{"formula": "ScTaP2Cl2", "sg": "P2/m", "case": "at 4 GPa", "xc": "PBE+D3(BJ)", "crystal density [g/cm^3]": 5.526, "mean nearest-neighbour distance [Å]": 2.382, "average P-site bond length (6 nearest neighbors) [Å]": 2.755}
{"formula": "VMoN2", "sg": "R-3m", "xc": "PBE", "remark": "doubtful", "crystal density [g/cm^3]": 7.670, "mean nearest-neighbour distance [Å]": 2.090, "cell length a [Å]": 2.952, "c [Å]": 15.05, "average V-site bond length (6 nearest neighbors) [Å]": 2.063}
{"formula": "Ag2In2Bi", "sg": "Cm", "xc": "PBEsol", "crystal density [g/cm^3]": 9.629, "mean nearest-neighbour distance [Å]": 2.984, "cell length a [Å]": 9.864, "lattice constant b [Å]": 4.455, "c [Å]": 6.878, "β angle of the conventional unit cell [degrees]": 131.7}
{"formula": "Cs4AlNbBr12", "sg": "R-3m", "xc": "PBE", "crystal density [g/cm^3]": 3.799, "mean nearest-neighbour distance [Å]": 2.788, "cell length a [Å]": 7.906, "c [Å]": 39.02, "average Al-site bond length (6 nearest neighbors) [Å]": 2.552}
{"formula": "MnHfSi", "sg": "Cmcm", "xc": "PBEsol", "crystal density [g/cm^3]": 9.919, "mean nearest-neighbour distance [Å]": 2.468, "cell length a [Å]": 3.458, "lattice constant b [Å]": 9.681, "c [Å]": 5.231, "average Hf-site bond length (4 nearest neighbors) [Å]": 2.728}
{"formula": "quartz-type germanium dioxide", "xc": "PBEsol", "crystal density [g/cm^3]": 4.251, "mean nearest-neighbour distance [Å]": 1.752, "cell length a [Å]": 4.988, "c [Å]": 5.691, "average Ge-site bond length (4 nearest neighbors) [Å]": 1.755, "expt.": "density 4.28 g/cm³ (hexagonal quartz-like), a = 4.97, c = 5.65 Å (low-quartz structure, hexagonal)"}
{"formula": "La3Y3TaNbSe14", "sg": "P1", "xc": "PBEsol", "crystal density [g/cm^3]": 6.138, "mean nearest-neighbour distance [Å]": 2.670, "cell length a [Å]": 8.083, "lattice constant b [Å]": 8.128, "c [Å]": 9.203, "average first-shell bond length around the Se site [Å]": 2.771}
{"formula": "B2 AuZn", "sg": "Pm-3m", "xc": "PBEsol", "crystal density [g/cm^3]": 14.23, "mean nearest-neighbour distance [Å]": 2.709, "cell length a [Å]": 3.128, "average Au-site bond length (8 nearest neighbors) [Å]": 2.709, "expt.": "a = 3.152 Å (CsCl type (B2))"}
{"formula": "Ti4CN3", "sg": "Pm-3m", "case": "-1% [110] uniaxial strain", "xc": "PBEsol", "crystal density [g/cm^3]": 5.436, "mean nearest-neighbour distance [Å]": 2.105, "d_min(C–first shell) [Å]": 2.105, "d_max from C to its first coordination shell [Å]": 2.116, "⟨ε⊥⟩ [%]": 0.234}
{"formula": "Ta5TiC2N4", "sg": "Cm", "xc": "PBE", "crystal density [g/cm^3]": 12.23, "mean nearest-neighbour distance [Å]": 2.088, "cell length a [Å]": 10.45, "lattice constant b [Å]": 5.872, "c [Å]": 5.236, "β angle of the conventional unit cell [degrees]": 119.2}
{"formula": "In5GaP6", "sg": "P31m", "xc": "r2SCAN", "crystal density [g/cm^3]": 4.638, "mean nearest-neighbour distance [Å]": 2.475, "cell length a [Å]": 7.124, "c [Å]": 6.758, "average P-site bond length (4 nearest neighbors) [Å]": 2.526}
{"formula": "SiSI2", "sg": "C2/m", "xc": "rev-vdW-DF2", "crystal density [g/cm^3]": 4.075, "mean nearest-neighbour distance [Å]": 2.427, "lattice constant b [Å]": 3.593, "β angle of the conventional unit cell [degrees]": 120.7, "average first-shell bond length around the S site [Å]": 2.075}